- KSrTiF$_{6}$ (space group Imma): r2SCAN+U shifted to the HSE06 gap refractive index at long wavelengths 1.45, electronic permittivity 2.10, refractive index at 589 nm 1.46, birefringence at long wavelengths 0.034, birefringence at 589 nm 0.035, Abbe number 73
- Cs3RhO3 (space group Cmcm): r2SCAN+rVV10 shifted to the HSE06 gap refractive index at long wavelengths 1.93, electronic permittivity 3.72, refractive index at 589 nm 2.00, birefringence at long wavelengths 0.133, birefringence at 589 nm 0.149, onset of direct absorption at 1 per μm 2.66 eV
- Na$_{2}$Mg$_{2}$BiP (space group P4mm): r2SCAN shifted to the HSE06 gap refractive index at long wavelengths 2.90, electronic permittivity 8.38, refractive index at 589 nm 3.46, birefringence at long wavelengths 0.080, birefringence at 589 nm 0.275, onset of direct absorption at 1 per μm 1.10 eV
- Cs$_{2}$PbBr$_{3}$F (space group Immm): r2SCAN+rVV10 shifted to the HSE06 gap refractive index at long wavelengths 1.83, electronic permittivity 3.36, refractive index at 589 nm 1.90, birefringence at long wavelengths 0.217, birefringence at 589 nm 0.292, Abbe number 15
- CsRbAgSb (space group Ama2): r2SCAN+rVV10 shifted to the HSE06 gap refractive index at long wavelengths 2.59, electronic permittivity 6.69, refractive index at 589 nm 3.31, birefringence at long wavelengths 0.392, birefringence at 589 nm 0.872, onset of direct absorption at 1 per μm 2.09 eV
- TbEr$_{2}$YN$_{4}$ (space group P2/m): r2SCAN shifted to the HSE06 gap refractive index at long wavelengths 3.02, electronic permittivity 9.10, refractive index at 589 nm 2.96, birefringence at long wavelengths 0.005, birefringence at 589 nm 0.002, onset of direct absorption at 1 per μm 1.29 eV
- CeGdCu$_{2}$O$_{2}$Te$_{2}$ (space group P4mm): r2SCAN shifted to the HSE06 gap refractive index at long wavelengths 2.64, electronic permittivity 6.96, refractive index at 589 nm 2.81, birefringence at long wavelengths 0.039, birefringence at 589 nm 0.054, onset of direct absorption at 1 per μm 2.60 eV
- LiPSe$_{2}$ (space group Cc): r2SCAN shifted to the HSE06 gap refractive index at long wavelengths 2.79, electronic permittivity 7.80, refractive index at 589 nm 3.51, birefringence at long wavelengths 0.357, birefringence at 589 nm 1.010, onset of direct absorption at 1 per μm 1.72 eV
- LuIn(BO$_{3}$)$_{2}$ (space group R-3): r2SCAN shifted to the HSE06 gap refractive index at long wavelengths 1.79, electronic permittivity 3.19, refractive index at 589 nm 1.80, birefringence at long wavelengths 0.065, birefringence at 589 nm 0.068, Abbe number 61
- Sr$_{3}$GaP$_{3}$ (space group Cmce): r2SCAN+rVV10 shifted to the HSE06 gap refractive index at long wavelengths 2.78, electronic permittivity 7.74, refractive index at 589 nm 3.27, birefringence at long wavelengths 0.100, birefringence at 589 nm 0.272, onset of direct absorption at 1 per μm 1.75 eV
- C$_{5}$H$_{10}$Ag$_{2}$N$_{4}$S$_{2}$ (space group P2/c): r2SCAN+rVV10 shifted to the HSE06 gap refractive index at long wavelengths 1.85, electronic permittivity 3.41, refractive index at 589 nm 1.89, birefringence at long wavelengths 0.333, birefringence at 589 nm 0.372, Abbe number 27
- HgBeTe2 (space group I-42d): r2SCAN+rVV10 shifted to the HSE06 gap refractive index at long wavelengths 2.99, electronic permittivity 8.96, refractive index at 589 nm 3.56, birefringence at long wavelengths 0.162, birefringence at 589 nm 0.254, onset of direct absorption at 1 per μm 1.99 eV
- ErYO$_{2}$Br$_{2}$ (space group P4mm): r2SCAN+rVV10 shifted to the HSE06 gap refractive index at long wavelengths 1.98, electronic permittivity 3.93, refractive index at 589 nm 2.02, birefringence at long wavelengths 0.095, birefringence at 589 nm 0.103, Abbe number 38
- CsCuFe$_{2}$Br$_{8}$ (space group C2/m): r2SCAN+U+rVV10 shifted to the HSE06 gap refractive index at long wavelengths 2.12, electronic permittivity 4.49, refractive index at 589 nm 2.72, birefringence at long wavelengths 0.169, birefringence at 589 nm 0.883, onset of direct absorption at 1 per μm 1.85 eV
- K$_{2}$CuVSe$_{4}$ (space group Fddd): r2SCAN+rVV10 shifted to the HSE06 gap refractive index at long wavelengths 2.49, electronic permittivity 6.20, refractive index at 589 nm 3.09, birefringence at long wavelengths 0.271, birefringence at 589 nm 0.591, onset of direct absorption at 1 per μm 2.15 eV
- K$_{5}$SnSb$_{3}$ (space group P2$_{1}$/c): r2SCAN+rVV10 shifted to the HSE06 gap refractive index at long wavelengths 2.78, electronic permittivity 7.73, refractive index at 589 nm 2.88, birefringence at long wavelengths 0.101, birefringence at 589 nm 0.746, onset of direct absorption at 1 per μm 1.27 eV